LiCu5Al6Si11P20Se4 in P1 by r²SCAN with the gap of HSE06, with independent particles → max. principal RI (λ = 1310 nm) 3.07
cubic nitrogen trifluoride in I-43d, no. 220 by r²SCAN+rVV10 → E_f -0.56 eV/atom
K3NaMg2Si2O8 in C2 by r²SCAN+rVV10 → average volume per atom 14.2 Å3/atom
tetragonal Sr2La3B24H4 in I4/mmm, no. 139 by r2SCAN meta-GGA → net magnetic moment μ 0.00 μB/atom
PbCoSiO4 in P21 by r²SCAN+U (remark: the magnetic order is undecided) → net magnetic moment μ 0.00 μB/atom
rhombohedral CaSn3S4 in R-3m, no. 166 by r²SCAN, of the electrons alone, at long wavelengths → linear birefringence 0.398, index of refraction (n) 3.608
orthorhombic ZrSnO4 in Cmmm, no. 65, temperature: 300 by Boltzmann equation in r²SCAN → directionally averaged lattice thermal conductivity κ_L at room temperature from the r2SCAN phonon BTE 29.51 W/m-K, smallest principal value of the lattice thermal conductivity tensor at room temperature calculated with the r²SCAN functional 23.7 W/m-K, lattice thermal conductivity anisotropy ratio κ_max/κ_min at room temperature (BTE, r2SCAN) 1.66, average relative linewidth ⟨Γ/ω⟩ at room temperature from the r2SCAN phonon Boltzmann equation 1.28 %, proportion of κ_L due to wave-like phonon tunnelling at room temperature (Boltzmann equation, r2SCAN) 1.14 %
tetragonal zircon BVO (301) in I41/amd, no. 141 by r2SCAN meta-GGA → surface energy 0.45 J m⁻²
TiVSiO6 in P42nm by r²SCAN+U → bulk modulus B_0 256 GPa
HgNiO2 in R-3m, temperature: 300, grain: 50 by Boltzmann equation in PET-OMat, on a structure that the potential relaxed and DFT didn't → relative coherence contribution to the lattice thermal conductivity at room temperature (BTE, machine-learned potential) 0.65 %, Γ_4ph/Γ_total of heat-carrying modes (300 K, BTE, ML potential) 7.1 %, cutoff MFP giving half of the total lattice thermal conductivity at room temperature by the BTE with a machine-learned force field 68.5 nm, lattice contribution to the a-axis thermal conductivity at room temperature (MLFF + BTE) 14.04 W/m-K, phononic thermal conductivity κ_ph parallel to the crystallographic b axis at room temperature from the BTE with a machine learning potential (MLP) 14.04 W/m-K, lattice thermal conductivity κ_L in the c direction at room temperature from the phonon BTE with a machine learning interatomic potential 28.51 W/m-K
tetragonal Rh5SnSi2 in I4/mcm, no. 140 by DFT (PBEsol) → E_f -0.61 eV/atom
Fe2CoP6 in P-1 by r2SCAN meta-GGA → E_f -0.45 eV/atom
Hf5Si3 in I4/mcm by PBEsol with the coupling to phonons → electronic heat capacity coefficient γ_el 29.37 mJ/(mol K²)
orthorhombic Mo4Co2Si5 in Ibam, no. 72 by a learned potential, harmonic, on a structure that the potential relaxed and DFT didn't → frequency of the softest zone-centre optic mode with a machine-learning interatomic potential (negative when imaginary) -88 cm⁻¹, ω_max(Γ) (MLIP, no LO-TO splitting) 502 cm⁻¹, lowest cell-doubling zone-boundary phonon frequency (MLIP, imaginary modes shown as negative) -87 cm⁻¹, largest imaginary phonon frequency from a machine-learning potential (given as negative, 0 if none) -88 cm⁻¹, upper limit of the phonon spectrum predicted by an ML potential 505 cm⁻¹
tetragonal HgZnSn2P4 in I-42m, no. 121, temperature: 300 by Boltzmann equation in r²SCAN+rVV10 → directionally averaged lattice thermal conductivity κ_L at room temperature from the r2SCAN phonon BTE 9.07 W/m-K, lowest directional κ_L at room temperature (r2SCAN, phonon BTE) 7.72 W/m-K, lattice thermal conductivity anisotropy ratio κ_max/κ_min at room temperature (BTE, r2SCAN) 1.26, average relative linewidth ⟨Γ/ω⟩ at room temperature from the r2SCAN phonon Boltzmann equation 0.59 %, proportion of κ_L due to wave-like phonon tunnelling at room temperature (Boltzmann equation, r2SCAN) 0.69 %
tetragonal Ba4SrFeOs2O12 in P4, no. 75 by r²SCAN+U → average volume per atom 14.4 Å3/atom